1. C16H30Al2N2O2 (P-1): r2SCAN+rVV10 second-order elastic constant C11 15.4 GPa, second-order elastic constant C12 8.2 GPa, second-order elastic constant C13 10.8 GPa, second-order elastic constant C22 19.4 GPa, second-order elastic constant C23 7.8 GPa, second-order elastic constant C33 20.8 GPa
2. TiAu4Zn (No. 12): DFT (r2SCAN) second-order elastic constant C46 -6.8 GPa
3. Fe4CoIrSi2 (P-4m2): DFT (r2SCAN) second-order elastic constant C11 391 GPa, second-order elastic constant C12 98.5 GPa, second-order elastic constant C13 194 GPa, second-order elastic constant C33 286 GPa, second-order elastic constant C44 142 GPa, second-order elastic constant C66 54.3 GPa
4. Ti3NbIn2 (No. 65): DFT (r2SCAN) second-order elastic constant C44 78.5 GPa, second-order elastic constant C55 79.2 GPa, second-order elastic constant C66 25.5 GPa
5. ZnPbP14 (No. 62): DFT (r2SCAN) second-order elastic constant C44 25.3 GPa, second-order elastic constant C55 17.4 GPa, second-order elastic constant C66 9.7 GPa
6. PdCu3Au (No. 15): DFT (r2SCAN) second-order elastic constant C46 -16.9 GPa
7. ThIr3B2 (No. 191): DFT (r2SCAN) second-order elastic constant C11 503 GPa, second-order elastic constant C12 139 GPa, second-order elastic constant C13 196 GPa, second-order elastic constant C33 364 GPa, second-order elastic constant C44 122 GPa
8. Zr2Ag3In3 (Pmmm): DFT (r2SCAN) second-order elastic constant C11 132 GPa, second-order elastic constant C12 72.4 GPa, second-order elastic constant C13 91.8 GPa, second-order elastic constant C22 116 GPa, second-order elastic constant C23 93.9 GPa, second-order elastic constant C33 114 GPa
9. Mg2Zn2Al3 (C2/m): DFT (r2SCAN) second-order elastic constant C44 30.1 GPa, second-order elastic constant C55 32.8 GPa, second-order elastic constant C66 29.9 GPa, second-order elastic constant C15 -7.4 GPa, second-order elastic constant C25 16.6 GPa, second-order elastic constant C35 -2.2 GPa
10. Mg5Ru (No. 12): DFT (r2SCAN) second-order elastic constant C44 60.1 GPa, second-order elastic constant C55 38.2 GPa, second-order elastic constant C66 63.4 GPa, second-order elastic constant C15 -15.2 GPa, second-order elastic constant C25 -3.5 GPa, second-order elastic constant C35 20.4 GPa
11. MgRu2Si (No. 63): DFT (r2SCAN) second-order elastic constant C44 113 GPa, second-order elastic constant C55 118 GPa, second-order elastic constant C66 85.1 GPa
12. PdRhF6 (No. 14): DFT (r2SCAN) second-order elastic constant C44 6.4 GPa, second-order elastic constant C55 14.0 GPa, second-order elastic constant C66 56.2 GPa, second-order elastic constant C15 -2.1 GPa, second-order elastic constant C25 -2.9 GPa, second-order elastic constant C35 10.3 GPa
13. wolframite-type NiMoO4 (P2/c): r2SCAN+U second-order elastic constant C11 239 GPa, second-order elastic constant C12 122 GPa, second-order elastic constant C13 120 GPa, second-order elastic constant C22 246 GPa, second-order elastic constant C23 114 GPa, second-order elastic constant C33 316 GPa
14. Ca3YB24 (No. 65): DFT (r2SCAN) second-order elastic constant C11 466 GPa, second-order elastic constant C12 10.9 GPa, second-order elastic constant C13 10.8 GPa, second-order elastic constant C22 283 GPa, second-order elastic constant C23 192 GPa, second-order elastic constant C33 283 GPa
15. Zn2Si2As3P (C2): DFT (r2SCAN) second-order elastic constant C46 0.9 GPa
16. RuIrO4 (Cmmm): DFT (r2SCAN) second-order elastic constant C44 127 GPa, second-order elastic constant C55 110 GPa, second-order elastic constant C66 29.6 GPa
17. Ta3V8Mo (No. 156): DFT (r2SCAN) second-order elastic constant C11 326 GPa, second-order elastic constant C12 156 GPa, second-order elastic constant C13 168 GPa, second-order elastic constant C33 300 GPa, second-order elastic constant C44 67.9 GPa, second-order elastic constant C14 -1.1 GPa
18. Cu3GeSe2S2 (No. 42): DFT (r2SCAN) second-order elastic constant C11 118 GPa, second-order elastic constant C12 44.6 GPa, second-order elastic constant C13 67.9 GPa, second-order elastic constant C22 129 GPa, second-order elastic constant C23 65.2 GPa, second-order elastic constant C33 107 GPa
19. Ba13Ca2 (No. 2): DFT (r2SCAN) second-order elastic constant C44 9.7 GPa, second-order elastic constant C55 7.5 GPa, second-order elastic constant C66 7.4 GPa, second-order elastic constant C14 0.2 GPa, second-order elastic constant C15 2.5 GPa, second-order elastic constant C16 -2.6 GPa
20. C16H12Ag2N8 (No. 2): r2SCAN+rVV10 second-order elastic constant C44 6.6 GPa, second-order elastic constant C55 11.3 GPa, second-order elastic constant C66 8.3 GPa, second-order elastic constant C14 3.0 GPa, second-order elastic constant C15 -8.3 GPa, second-order elastic constant C16 -2.9 GPa
21. Cu2ZrSeS2 (No. 12): DFT (r2SCAN) second-order elastic constant C11 110 GPa, second-order elastic constant C12 40.1 GPa, second-order elastic constant C13 38.6 GPa, second-order elastic constant C22 122 GPa, second-order elastic constant C23 36.1 GPa, second-order elastic constant C33 61.5 GPa
22. Sr3Au4Zn2 (No. 12): DFT (r2SCAN) second-order elastic constant C46 -2.2 GPa
23. ZnAuF5 (No. 2): DFT (r2SCAN) second-order elastic constant C44 36.0 GPa, second-order elastic constant C55 21.6 GPa, second-order elastic constant C66 18.1 GPa, second-order elastic constant C14 10.5 GPa, second-order elastic constant C15 -2.9 GPa, second-order elastic constant C16 -1.4 GPa
24. Bi5O2S5 (No. 12): DFT (r2SCAN) second-order elastic constant C11 64.9 GPa, second-order elastic constant C12 42.6 GPa, second-order elastic constant C13 19.2 GPa, second-order elastic constant C22 104 GPa, second-order elastic constant C23 23.0 GPa, second-order elastic constant C33 77.5 GPa
25. Mg2PtGe (No. 11): DFT (r2SCAN) second-order elastic constant C44 26.2 GPa, second-order elastic constant C55 18.0 GPa, second-order elastic constant C66 59.3 GPa, second-order elastic constant C15 10.1 GPa, second-order elastic constant C25 10.9 GPa, second-order elastic constant C35 7.9 GPa
26. La5Se5S (No. 12): r2SCAN+rVV10 second-order elastic constant C44 16.4 GPa, second-order elastic constant C55 46.7 GPa, second-order elastic constant C66 17.4 GPa, second-order elastic constant C15 -20.2 GPa, second-order elastic constant C25 1.6 GPa, second-order elastic constant C35 20.5 GPa
27. Ca2Ni5B4 (No. 12): DFT (r2SCAN) second-order elastic constant C46 -18.8 GPa
28. Cs2Na2IrO4 (No. 12): DFT (r2SCAN) second-order elastic constant C44 6.1 GPa, second-order elastic constant C55 23.8 GPa, second-order elastic constant C66 5.2 GPa, second-order elastic constant C15 6.8 GPa, second-order elastic constant C25 -4.4 GPa, second-order elastic constant C35 -0.6 GPa
29. Cs5Hg19 (No. 87): DFT (r2SCAN) second-order elastic constant C16 -0.4 GPa
30. V6GaSn (No. 200): DFT (r2SCAN) second-order elastic constant C11 241 GPa, second-order elastic constant C12 67.2 GPa, second-order elastic constant C44 63.8 GPa
31. rhodium diarsenide (No. 14): DFT (r2SCAN) second-order elastic constant C44 83.0 GPa, second-order elastic constant C55 75.8 GPa, second-order elastic constant C66 102 GPa, second-order elastic constant C15 14.2 GPa, second-order elastic constant C25 -15.1 GPa, second-order elastic constant C35 -35.9 GPa
32. MnFe3P4 (Pm): DFT (r2SCAN) second-order elastic constant C46 -10.4 GPa